Q: What does r²SCAN+rVV10 give for a Cl atom (in Cl2HOZr; bonded to Zr; accepting an H bond from O; one of 2 alike) of the adsorbed product of the step O-ZrCl3* + H2O → O-ZrCl2(OH)* + HCl (earlier: ZrCl4 binds at O-H and loses Cl as HCl) on OH-terminated amorphous InGaZnO4 (6.9 OH nm⁻²) (coverage = 0.86/nm2) (remark: one small patch, and a learned potential made the glass; the surface is metastable, as it has a lower form; the product may have lower forms)?
A: The d_Cl-Zr is 2.47 angstrom, the acceptor···H separation in the H bond accepted from O–H is 2.41 angstrom and the perpendicular height above the outermost heavy atom of the adsorbate-free substrate is 1.2 angstrom.